DFT results

compound; system; theory; TS bond distance Ge-Si, shorter of the two bonds formed in the reaction [Å]; distance between Ge and Si at the transition state, the longer of two bonds the reaction forms [Å]; R(Ge-Ge) in the transition-state geometry, bond broken [Å]; lower bound on the imaginary mode frequency at the first-order saddle point [1/cm]
clean Si(001)-(2×1); "reaction Ge2H6(g) → GeH3* + GeH3* (dissociative adsorption; the two halves go to facing atoms of two dimer rows) at whichever two nearby dimer atoms give the lowest path (bare Si and bare Si), 2.36 nm² surface cell"; r2SCAN+rVV10; 2.79; 3.08; 2.58; 113